DFT results

## diamond cubic Si, Fe<sub>Si</sub>, charge +1, spin 3/2, about Cs symmetry, nucleus: Si with 4 Si at 2.36 to 2.38 Å, 3.8 Å from the atom with the most spin, mean of 2 alike
HSE06 results
remark: not fully relaxed; may be spin-contaminated; not a gapped ground state in this method; sensitive to the k-mesh; the isotropic part lacks core polarization
isotropic ²⁹Si hyperfine coupling a: -2.78 MHz
axial ²⁹Si hyperfine coupling b (A∥ = a + 2b): 0.69 MHz